DFT results

[transition-state theory on r2SCAN+rVV10 (no better than guessing on published processes)] bare TiN(100) vs. a-SiO2, σ(OH) = 4.1 nm⁻², initial uptake of MoCl5 after the inhibitor 1,3-dimethylimidazol-2-ylidene (100 Pa; a full layer wherever it stays), partial pressure of the precursor: 10 Pa (remark: this method missed its lab check on sticking probabilities; first steps on ideal surfaces, not a film's selectivity; one patch of a glass that a learned potential made; the slab has a lower form; this approach missed its lab check on selectivity; uptake on SiO2 may be too low; uptake on TiN(100) may be too high): decimal log of the ratio of uptake rates on TiN(100) and on SiO2 at 250 °C = 0.0, decimal log of the ratio of uptake rates on TiN(100) and on SiO2 at 400 °C = 1.8, decimal log of the ratio of uptake rates on TiN(100) and on SiO2 at 550 °C = 2.2